Calculated properties

Formula  Space group  Case  Functional  Remark  Result
AgBiO2  C2/m  -  DFT-r2SCAN  -  volume 18.5 Å³/atom
CsLiZrF6  P312  -  r²SCAN+D3(BJ)-ATM  -  lowest optical phonon at the zone centre (negative if imaginary) 49.39 cm⁻¹; mean electronic relative permittivity 2.004; long-wavelength refractive index (mean over directions) 1.416; birefringence (extraordinary less ordinary index) -0.001
ordered PbZnS₁.₅Te₀.₅  Pm, No. 6  lattice parameters set to Pb₂Cd₂S₃Te values  DFT-PBEsol  without LO-TO splitting  top optical phonon 279 cm-1
CaSnAs2  I-42d  -  DFT-PBEsol  -  energy of formation -0.46 eV/atom
NaLiCd₃O₄  Cm, No. 8  -  DFT-r2SCAN  -  mean electron mass 0.23 m_e
LaAuCu₂  R3m, No. 160  -  SevenNet-0 (machine-learned potential)  -  elastic constant C44 21.06 GPa; Poisson's ratio (Hill average) 0.372; longitudinal speed of sound in a polycrystal 3.474 km/s; transverse speed of sound in a polycrystal 1.571 km/s; elastic Debye temperature 193.1 K
Au₂In₃Ag  P4̄m2, No. 115  -  DFT-r2SCAN  -  resistivity times mean free path, ρλ (along c) 12.40 10⁻¹⁶ Ω m²
PdAlSb  F4̄3m, No. 216  lattice parameters set to NiAlSb values  optPBE-vdW  -  lowest optical phonon at the zone centre (negative if imaginary) 205.4 cm⁻¹
SrPdP  P6₃/mmc, No. 194  -  DFT-PBEsol  -  density of states within about 0.2 eV of the Fermi level 0.583 states/eV per atom; shear modulus (Hill average) 36.65 GPa; Young's modulus (Hill average) 95.86 GPa; elastic constant C11 164.2 GPa; elastic constant C12 95.13 GPa; elastic constant C13 40.93 GPa
HfSnO₄  C2/c, No. 15  -0.75% isotropic strain within the (100) plane  DFT-PBEsol  -  static permittivity 22.9
BaAuSn  P63/mmc  +0.75% biaxial strain in the (11-20) plane  HSEsol  -  volume 31.5 Å³/atom
WO2Cl2  Pmc21  -3% biaxial strain in the (100) plane, other dimensions held  r²SCAN+rVV10  -  energy relative to the unstrained cell 25.19 meV/atom; mean in-plane stress, positive in tension -6.573 GPa
SrInF₆  Fm3̄m, No. 225  -  DFT-r2SCAN  -  volume 22.4 Å³/atom
CuAu-I-type IrMn  -  +3.6% [110]/[001] shear strain  DFT-HSE06  -  theoretical band gap 0.00 eV
Al₂TaC₃  P3̄m1, No. 164  (101̄0) in-plane biaxial strain of +2%, no out-of-plane cell relaxation  MACE-MPA-0 (machine-learned potential)  -  lowest optical phonon at the zone centre (negative if imaginary) 56.61 cm⁻¹
ordered Hg₀.₅Zn₀.₅PbBi₂  I4̄, No. 82  lattice parameters set to HgZnSn₂Bi₄ values  PBEsol+D3(BJ)  -  density of states within about 0.2 eV of the Fermi level 0.227 states/eV per atom